Computed values

Calculations on ordered HfS1.25Te0.75 (Pm) with PBE+D3(BJ) yield an energy of formation of -1.35 eV/atom.